crystal & space group & case & method & result \\
\hline
Mg$_7$Pt$_2$Au$_2$ & Imm2 & - & r2SCAN+D3(BJ) & electronic density of states near the Fermi level (within about 0.4 eV) 0.305 states/eV per atom \\
TaNb$_7$As$_3$P$_5$ & C2 & neutral Nb vacancy (site 1 of 4), 32-atom cell & DFT-PBEsol & calculated electronic gap between occupied and empty levels 0.000 eV \\